Simulation summary

CuIn3(110) surface (space group P2_1/m), 7.1 Å film
functional: r²SCAN+D4
remark: doubtful
N(E) within ~0.2 eV of E_F: 0.370 states/eV per atom

YbCuSb(11-20) surface (space group P6_3mc), 6.7 Å film
functional: DFT (PBEsol)
remark: doubtful
N(E) within ~0.2 eV of E_F: 2.725 states/eV per atom

NbRuNiAl(110) surface (space group F-43m), 10.7 Å film
functional: hybrid DFT (HSE06)
N(E) within ~0.2 eV of E_F: 0.580 states/eV per atom

Nb5TiC6(010) surface (space group C2/m), 14.1 Å film
functional: DFT (r2SCAN)
N(E) within ~0.2 eV of E_F: 0.336 states/eV per atom

Ba3Ag2Sn2, (001)-oriented film, about 8 Å thick (on the ordered crystal's own axes), with Si for the outermost Sn
functional: rev-vdW-DF2
N(E) within ~0.2 eV of E_F: 0.689 states/eV per atom

Ru2RhCoAl4(11-20) surface (space group R3m), 4.2 Å film
functional: DFT-LDA
N(E) within ~0.2 eV of E_F: 1.015 states/eV per atom
spin polarization near E_F: -34.05 %
maximum local spin moment: 1.205 Bohr magnetons

Ca2MgAg3 (space group P-3m1), (10-10) surface, 13.0 Å film
functional: DFT (PBEsol)
remark: doubtful
N(E) within ~0.2 eV of E_F: 0.583 states/eV per atom

NbRhNi(100) surface (space group Amm2), 5.8 Å film
functional: r²SCAN+rVV10
N(E) within ~0.2 eV of E_F: 0.656 states/eV per atom

HfTiSe3Te (space group Pm), 2D sheet, 1 layer
functional: DFT-LDA
N(E) within ~0.2 eV of E_F: 0.270 states/eV per atom

Pd3Ni7(100) surface (space group C2/m), 6.4 Å film
functional: DFT (PBEsol)
N(E) within ~0.2 eV of E_F: 1.708 states/eV per atom
spin polarization near E_F: -78.39 %
maximum local spin moment: 0.816 Bohr magnetons

Ti4FeRh(101) surface (space group P4/mmm), 11.4 Å film
functional: DFT (PBEsol)
N(E) within ~0.2 eV of E_F: 0.920 states/eV per atom

V4AuC2S (space group P-6m2)
functional: HISS
N(E) within ~0.2 eV of E_F: 0.456 states/eV per atom

V4InGaC2(11-20) surface (space group P-6m2), 7.4 Å film
functional: DFT (r2SCAN)
N(E) within ~0.2 eV of E_F: 0.678 states/eV per atom

CsMoTeO6 (space group P312)
functional: DFT (r2SCAN)
N(E) within ~0.2 eV of E_F: 0.196 states/eV per atom

Ba4Mg3(101) surface (space group I4/mmm), 12.5 Å film
functional: DFT (r2SCAN)
N(E) within ~0.2 eV of E_F: 1.034 states/eV per atom

Ta2NbP3(10-10) surface (space group R32), 8.2 Å film
functional: DFT (PBEsol)
remark: doubtful: the average over energy may be far from the value at the Fermi level itself, and can even change the other way
N(E) within ~0.2 eV of E_F: 0.477 states/eV per atom

FePt2 (space group I4/mmm), (001) surface, 5.7 Å film
functional: DFT (r2SCAN)
N(E) within ~0.2 eV of E_F: 0.600 states/eV per atom
spin polarization near E_F: -39.04 %
maximum local spin moment: 3.430 Bohr magnetons
orbital moment of the most magnetic element: 0.021 Bohr magnetons

Ti6VRh5(010) surface (space group Cmmm), 6.4 Å film
functional: DFT (r2SCAN)
remark: doubtful
N(E) within ~0.2 eV of E_F: 0.860 states/eV per atom

Sc4PdNi3 (space group R-3m), (10-10) surface, 6.5 Å film
functional: r²SCAN+rVV10
N(E) within ~0.2 eV of E_F: 0.730 states/eV per atom

RuCu2Al6(0001) surface (space group P-3m1), 10.2 Å film
functional: optB88-vdW
N(E) within ~0.2 eV of E_F: 0.468 states/eV per atom

Rh5Pt2 (space group I4/mmm), (101) surface, 8.0 Å film
functional: hybrid DFT (HSE06)
N(E) within ~0.2 eV of E_F: 0.880 states/eV per atom

BaPdCuGa (space group R3m)
functional: hybrid DFT (HSE06)
N(E) within ~0.2 eV of E_F: 0.492 states/eV per atom
average Fermi velocity: 6.271 10⁵ m/s

TiPdAl(10-10) surface (space group P6_3/mmc), 11.5 Å film
functional: MS-B86bl
N(E) within ~0.2 eV of E_F: 0.878 states/eV per atom

La6GaSb2(10-10) surface (space group P-62m), 7.4 Å film
functional: DFT (PBEsol)
N(E) within ~0.2 eV of E_F: 1.648 states/eV per atom